First-principles data

CrGeV6 in Pm-3, #200, [001] axis strained uniaxially by +2.4% / DFT (PBEsol) / volume: 12.9 Å³ per atom
Se3SnTe3V2 in P3m1, #156 / r2SCAN+D3(BJ) / density of states within about 0.2 eV of the Fermi level: 0.695 states/eV per atom / spin polarisation near the Fermi level: 48.11 % / largest spin moment on one atom: 1.549 μB
CaMnCl4 in P2/m / r2SCAN+rVV10+SOC / net moment: 0.83 μB per atom
CH3Cl in P21/c / HSE06+BSE / binding energy of the lowest direct exciton: 2.463 eV / energy of the lowest bright exciton: 5.971 eV / refractive index at 589 nm with excitons: 1.666
N in P63/mmc, #194, at 1 GPa / r2SCAN+D3(BJ) (remark: doubtful) / hole mass (harmonic mean over directions): 2.579 m_e
B2BaIn2O7 in Cmcm, #63, in the unit cell of BaGa2B2O7 / DFT (PBEsol) (remark: doubtful) / hole mass (harmonic mean over directions): 3.007 m_e
MgO6Sr2U in Fm-3m, #225 / CHGNet 0.3.0 (machine-learned potential) / shear modulus (Hill average): 43.92 GPa / Young's modulus (Hill average): 117.1 GPa / elastic constant C11: 185.9 GPa / elastic constant C12: 82.59 GPa / elastic constant C44: 39.40 GPa / Poisson's ratio (Hill average): 0.333
Al2InAs3 in Cmc21, -1.5% uniaxial strain along [001] / HSE06 hybrid DFT / theoretical band gap: 1.95 eV